Computed values

r²SCAN ΔSCF on r²SCAN+rVV10 geometries predicts that a surface Ti atom (bonded to 2 O and 3 N, and to O of the adsorbate; 1.1 Å below the adsorbate-free surface's top heavy atom; one of 2 alike) beside adsorbed atomic O on TiN(111) covered by 2/3 ML O + 1/3 ML OH, both on the N sites that continue the bulk lattice (adsorbate coverage of 1.08 per nm²) (remark: its lab check passed, but had no case like this; an idealized termination; a bond of the surface opens) has a Ti 2p3/2 relative binding energy (substrate line set to zero) of 0.42 eV, an initial-state Ti 2p3/2 chemical shift referenced to the substrate signal of 0.52 eV and a final-state (screening) contribution to the Ti 2p3/2 binding energy shift from the substrate line of -0.10 eV. RPBE ΔSCF on r²SCAN+rVV10 geometries predicts that a surface Ti atom (bonded to 6 Si, and to N of the adsorbate; 0.1 Å below the adsorbate-free surface's top heavy atom) beside reacted NO (split into N (on Si and Ti) and O (on Si and Ti)) on bare TiSi2 (001) substrate (C54 phase) (adsorbate coverage of 0.64 per nm²) (remark: its lab check passed, but had no case like this; the thin slab distorts; the surface is metastable, as it has a lower form; other products may be lower) has a Ti 2p3/2 relative binding energy (substrate line set to zero) of 0.51 eV.